Computed values

Cd2TeSe (space group I-42d)
functional: r²SCAN+rVV10
energy above hull: 7 meV/atom
cohesive energy: 2.58 eV/atom
density: 5.71 g/cm³
formation energy with spin-orbit coupling: -0.609 eV/atom

α-zinc sulfate, fluorine atom occupying an oxygen lattice site (F$_{O}$), 4c (0.13, 0.25, 0.77)
functional: DD-RSH-CAM
remark: By its imaginary polar vibration the perfect crystal would distort at 0 K, and these numbers are for the undistorted form
transition level above valence band (+1/-1): 5.40 eV
transition level below conduction band (+1/-1): 3.49 eV